Computed values

HSE predicts that Ni<sub>Co</sub> in CoAgF<sub>4</sub> (#10) (1 of 4 replaced) has a theoretical gap between filled and empty levels of 0.743 eV, a net spin moment of the cell of 3 μB and a largest spin moment on one atom of 3.236 μB. r²SCAN+D3(BJ) predicts that the (11-20) surface of RbScHgBr6 (P312) (14.1 Å film) has an electron affinity of 4.58 eV. rVV10 gives U<sub>3</sub>As<sub>4</sub> (#220) a density of states within about 0.4 eV of the Fermi level of 1.674 states/eV per atom, a spin polarisation near the Fermi level of 79.57 % and a largest spin moment on one atom of 1.758 μB. When U3As4 (I-43d) is measured, the ordered moment is 1.82 μB (Th3P4 type, for U, net moment along [111]). r²SCAN predicts that AgNbHf<sub>2</sub>(110) (#123) (t<sub>film</sub> = 4.8 Å) has a surface energy of 1.86 J/m2. v2-sregTM gives Ga<sub>Sn</sub> in magnesium tin nitride (MgSnN<sub>2</sub>) (#122) (1 of 8 replaced) (remark: doubtful) a net spin moment of the cell of 0.407 μB and a largest spin moment on one atom of 0.059 μB. GGA-PBEsol predicts that La2Ni2GeSi (P-6m2) (remark: without LO-TO splitting) has a top optical phonon of 317 cm-1. PET-OMAD-S (machine-learned potential) gives the (010) surface of SrAuSbSe3 (P21/m) (8.0 Å film) a surface energy of 0.22 J/m2. r²SCAN predicts that neutral Tl<sub>S</sub> in TlRbS (#12) (36-atom simulation cell) has a mean outward shift of the defect site's first shell of neighbours of 0.082 Å and a largest shift of a host atom of 0.834 Å. r²SCAN gives Ti6Co5Ir (Immm) a density of states within about 0.4 eV of the Fermi level of 0.639 states/eV per atom, a spin polarisation near the Fermi level of 65.09 % and a largest spin moment on one atom of 1.467 μB. HSE predicts that SnNaF<sub>2</sub>Br(010) (#11) (t<sub>film</sub> = 8.1 Å) has a theoretical band gap of 4.29 eV. r²SCAN+D3(BJ)-ATM gives S<sub>O</sub> in AgNCO (#148) (1 of 6 replaced) a substitution energy of 0.66 eV. r²SCAN gives Si<sub>6</sub>CSn<sub>3</sub>Ge<sub>2</sub> (#5) a volume of 21.7 Å³/atom. r²SCAN+SOC predicts that BiSnAu<sub>2</sub>(001) (#59) (t<sub>film</sub> = 7.8 Å) has a density of states within about 0.2 eV of the Fermi level of 0.530 states/eV per atom. HSE gives the (11-20) surface of LaAuZnAs2 (P3m1) (4.3 Å film) an electron affinity of 2.70 eV. PET-OMat-S (machine-learned potential) predicts that Pt<sub>5</sub>Mn (#12) (remark: not the ground state) has an energy of formation of -0.22 eV/atom. HSE gives Al<sub>8</sub>Au(110) (#139) (t<sub>film</sub> = 12.0 Å) a theoretical band gap of 0.00 eV.